We ran r²SCAN on Y2PtB10 (Pbam, No. 55) and found that its Y 4d contribution to N(E_F) in states per eV per Y atom is 0.32, its Pt 5d contribution to N(E_F) in states per eV per Pt atom is 0.19 and its B 2p contribution to N(E_F) in states per eV per B atom is 0.081.

We ran r²SCAN on BaPdZnSn2 (I-4m2, No. 119) and found that its Pd NQCC (absolute value) is 18.2 MHz, its highest NQR transition frequency for Pd is 5.46 MHz, its main component V_zz of the EFG tensor at Zn is -0.99 ×10²¹ V/m², its η of the EFG at Zn is 0.00, its Zn NQCC (absolute value) is 2.92 MHz and its highest NQR transition frequency for Zn is 0.875 MHz.

When La4NiAu3 (Pmm2, No. 25) is calculated with r²SCAN, the Au 5d electron count per atom (filled states) is 9.5 and the DOS-weighted average of E − E_F over occupied Au 5d states is -5.07 eV.

When CaMgB14 (Imma, No. 74) is calculated with r²SCAN, the electron effective mass for density of states calculations is 0.55 m_e, the effective density of states in the conduction band at 300 K is 1e+19 cm^-3, the energy distance from the lowest conduction band to the next is 1.31 eV, the effective mass (holes) is 1.1 m_e, the valence band DOS mass is 3.0 m_e and the N_v at 300 K is 1.3e+20 cm^-3.

We ran r2SCAN shifted to the HSE06 gap on BaSbO(BO3) (Pnma) and found that its n (E ∥ a, λ = 589 nm) is 1.90, its real part of the refractive index for E ∥ b at 589 nm is 2.05 and its refractive index along the c axis at 589 nm is 1.91.

When Cu2SbCl6 (C2, No. 5) is calculated with r2SCAN+U+rVV10, the mean energy of the filled chlorine 3p states measured from the valence band edge is -2.89 eV.

When Tl2CmP2S7 (C2/m, No. 12) is calculated with r2SCAN+rVV10, the P 3p electron count per atom (filled states) is 2.9, the S 3p electron count per atom (filled states) is 4.5 and the mean energy of the filled sulfur 3p states measured from the valence band edge is -2.28 eV.

We ran r²SCAN on Sc3InAl2 (P4/mmm, No. 123) and found that its Sc 3d contribution to N(E_F) in states per eV per Sc atom is 0.73, its In 5s contribution to N(E_F) in states per eV per In atom is 0.008, its In 5p contribution to N(E_F) in states per eV per In atom is 0.21 and its Al 3p contribution to N(E_F) in states per eV per Al atom is 0.13.

When CaThBr6 (Pmma) is calculated with r2SCAN+rVV10, the energy above hull (E_hull) is 42 meV per atom, the cohesive energy is 4.24 eV/atom, the crystal density is 5.38 g/cm^3 and the formation enthalpy with spin-orbit coupling is -2.051 eV/atom.

When AgMoO2(PO4) (P2_1/c, No. 14) is calculated with r2SCAN shifted to the HSE06 gap, the RI at 589 nm (vibration direction 4° from a) is 2.05, the real part of the refractive index for E ∥ b at 589 nm is 2.16 and the refractive index at 589 nm nearly normal to the ab plane is 2.27.

When Cu3O2(AsF6) (C2/m) is calculated with r2SCAN+rVV10, the net spin moment is 0.17 μB/atom.

When LaMgNiSi2 (I-4m2, No. 119) is calculated with r²SCAN, the spectral reflectance R(λ) at 450 nm is 45 %, the spectral reflectance R(λ) at 550 nm is 45 %, the spectral reflectance R(λ) at 633 nm is 47 % and the spectral reflectance R(λ) at 650 nm is 47 %.

We ran r2SCAN+rVV10 on C32H18F4 (P-1) and found that its C 2p electron count per atom (filled states) is 2.7, its mean energy of the filled carbon 2p states measured from the valence band edge is -5.29 eV, its H 1s electron count per atom (filled states) is 0.7, its mean energy of the filled hydrogen 1s states measured from the valence band edge is -6.31 eV, its F 2p electron count per atom (filled states) is 5.2 and its mean energy of the filled fluorine 2p states measured from the valence band edge is -6.33 eV.

We ran r2SCAN+rVV10 on Hg3CdS4 (I-42m, No. 121) and found that its ab-plane hole mass is 0.76 m_e and its effective mass of holes in the c direction is 0.76 m_e.

When Rb2PbTe3O12 (R-3m, No. 166) is calculated with r²SCAN, the conduction-band effective mass parallel to the ab plane is 0.36 m_e and the electron effective mass along [001] is 0.35 m_e.

When Cr7TiO12 (P1, No. 1) is calculated with r2SCAN+U, the stiffness matrix element C44 is 84.7 GPa, the stiffness matrix element C55 is 98.9 GPa, the stiffness matrix element C66 is 143 GPa, the stiffness matrix element C14 is -0.7 GPa, the stiffness matrix element C15 is 1.4 GPa and the stiffness matrix element C16 is -3.2 GPa.